We ran r²SCAN on a dilute Cu solute in ScHf4N5 (I4/m) (remark: it replaces Hf; with a chemical potential of -2.08 eV for the replaced atom) and found that its ΔH_sol (elemental solute reference) is 1.40 eV.
We ran HSE on a defect pair of a F atom occupying an O lattice site and a N atom occupying an O lattice site in MgO and found that its binding energy (Fermi level in the middle of the gap, positive = bound) is 0.54 eV, its binding energy (Fermi level at the conduction band minimum, positive = bound) is 0.54 eV and its binding energy (neutral defects, positive = bound) is 4.63 eV.
When a vacancy on the O sublattice in BaZn₂O₃ (Immm, orthorhombic) (4j site at (0.5, 0, 0.21)) is calculated with r²SCAN with HSE06 band edges (remark: further charges may be stable), the free-to-bound emission linewidth at 300 K (hole capture in charge state 0) is 0.61 eV.
When a Pr atom occupying a Cd lattice site in MgCd₇O₈ (P3m1, trigonal) (Wyckoff position 3d (0.5, 0.5, 0.99)) is calculated with r²SCAN with HSE06 band edges (remark: Its formation energy is below zero at every Fermi level, so either the crystal takes up this defect in bulk, or a competing phase that would limit it isn't listed; 4f levels left out), the (+1/0) donor level above the valence band is 1.44 eV and the (+1/0) donor level below the conduction band is 0.02 eV.
When the (011) surface of Sr5Zr3F22 (P21212) (ending in 2 F over F and F) is calculated with r²SCAN, the surface energy σ is 0.52 J/m2.
We ran r²SCAN on the (110) facet of Cu₂Ga₂TeSe₃ (C2, monoclinic) (outermost layer Cu, subsurface Se, from the bulk band edges) and found that its ionization energy is 5.06 eV.
When the (100) facet of BiSc₃S₆ (P2₁/m, monoclinic) (outermost layer S, subsurface Sc and S, from the bulk band edges) is calculated with r²SCAN, the ionization energy is 5.79 eV.
When a Sn atom occupying an As lattice site in AuGeAs (C2, monoclinic) (under the most favorable growth conditions for the defect) is calculated with r²SCAN with HSE06 band edges, the ΔH_f (E_F = E_VBM + E_g/2) is 0.62 eV.
When diffusion of interstitial In in La₂O₃ (P3̄m1, trigonal) (hexagonal, singly positive) is calculated with HSE, the migration energy in the (0 0 1) plane is 0.62 eV.
When a vacancy on the F sublattice in BaTaF₇ (Pa3̄, cubic) (24d site (0.1, 0.13, 0.77), growth conditions most favorable to the defect) is calculated with r²SCAN with HSE06 band edges, the ΔH_f (E_F = E_VBM + E_g/2) is -1.57 eV.
When the (001) surface of Sr2ZnSbN (P21/m) (ending in Sr over Sb) is calculated with r²SCAN+rVV10, the theoretical band gap energy at the crystal face is 0.55 eV.
We ran r²SCAN with HSE06 band edges on Zr on Sm's site in Pb2SmAl3O8 (Pn-3m) (remark: further charges may be stable; The perfect crystal gains by a distortion that a defect or a carrier set off in another calculation, so it is probably unstable at 0 K, and these numbers are for the undistorted form) and found that its number of unpaired spins in the +1 charge state (4f electrons not counted) is 0.00 and its number of unpaired spins in the 0 charge state (4f electrons not counted) is 1.
When the (100) facet of ZnNiP₄O₁₂ (C2/c, monoclinic) (outermost layer O (out of PO), subsurface a half-occupied layer of Ni, O, P (out of PO) and O, from the bulk band edges) is calculated with HSE, the ionization energy is 9.74 eV.
We ran r²SCAN+rVV10 on Ca6AuN (C2/m) and found that its saturation magnetization is 0.025 T and its spin polarization at E_F is 11 %.
When a vacancy on the Sn sublattice in MgSnAsP (I2₁2₁2₁, orthorhombic) is calculated with r²SCAN+rVV10 with HSE06 band edges (remark: further charges may be stable), the emission FWHM at 300 K for electron capture in charge state +1 is 0.37 eV.
When Co on Mg's site in Mg2Cd2Te3Se (C2) is calculated with HSE, the (0/-1) acceptor level above the valence band is 2.15 eV and the (0/-1) acceptor level below the conduction band is 0.17 eV.
When a Cr atom occupying a Mg lattice site in Mg₂TaN₃ (C2/m, monoclinic) (Wyckoff position 2d (0, 0.5, 0.5)) is calculated with r²SCAN with HSE06 band edges (remark: further charges may be stable), the emission FWHM at 300 K for electron capture in charge state +2 is 0.46 eV.
We ran HSE on a vacancy on the Cd sublattice in HgCdS₂ (Pna2₁, orthorhombic) and found that its (+4/+2) transition level above the valence band is 0.24 eV, its (+4/+2) transition level below the conduction band is 1.08 eV, its (+2/0) transition level above the valence band is 0.67 eV, its (+2/0) transition level below the conduction band is 0.65 eV, its (0/-2) transition level above the valence band is 0.94 eV and its (0/-2) transition level below the conduction band is 0.38 eV.
We ran r²SCAN on a defect pair of a B atom occupying a Si lattice site and a C atom occupying a Si lattice site in α-quartz SiO₂ (remark: the host may rearrange around B_Si–C_Si(+1)) and found that its (+1/0) donor level above the valence band is 0.03 eV.
We ran r²SCAN with HSE06 band edges on a Ga atom occupying a C lattice site in Si₂(CN₂)N₂ (Aea2, orthorhombic) (equilibrated with the crystal's decomposition phases) (remark: further charges may be stable) and found that its ΔH_f (E_F = E_VBM + E_g/2) is 3.92 eV.
When the (102̄) facet of SrSb₂ (P2₁/m, monoclinic) (outermost layer Sb, subsurface SrSb) is calculated with r²SCAN+rVV10, the outward relaxation of surface Sb atoms relative to the slab center is 0.20 Å.
We ran HSE on the (111) facet of thortveitite-type Mn₂V₂O₇ (outermost layer O, subsurface O, from the bulk band edges) and found that its CBM depth below vacuum is 5.07 eV. Experiment gives Mn2V2O7 (phase not stated) an electron affinity of 3.9 eV (intrinsically n-doped film, UPS and optical gap).
When CaCoP (P4/nmm, tetragonal) is calculated with r²SCAN+rVV10, the monolayer thickness between outermost atomic centers is 4.93 Å, the lattice strain on going from bulk to free-standing monolayer is -2.6 %, the bulk layer spacing d is 7.96 Å and the shortest interlayer contact is 4.11 Å.
When a Ge atom occupying an As lattice site in Sr₂Zn₂As₃ (C2/m, monoclinic) (Wyckoff position 4i (0.11, 0, 0.96), at the chemical potential limit that most favours the defect) is calculated with r²SCAN with HSE06 band edges, the formation energy (charge 0, Fermi level at VBM) is 1.41 eV and the formation energy (charge -1, Fermi level at VBM) is 1.42 eV.